In experiments on BiNi (B8_1, P63/mmc), the band gap is 0 eV (a metal, no gap). r2SCAN+rVV10 predicts that orthorhombic BiNi (Pmma) has a calculated energy gap of 0.00 eV. r2SCAN+U gives monoclinic V6CdPbTl4O24 (C2/m) a density of 5.81 g/cm^3 and a formation energy ΔEcp relative to the most competing phases of 10 meV/atom. r²SCAN predicts that the monoclinic BeZnGeSiN4(210) surface (Pc) has a surface formation energy of 2.14 J m-2. r2SCAN+U, scaled to measurement gives tetragonal ZnLa2BaO5 (I4/mcm) a Mn²⁺ luminescence energy from r2SCAN+U of 1.82 eV.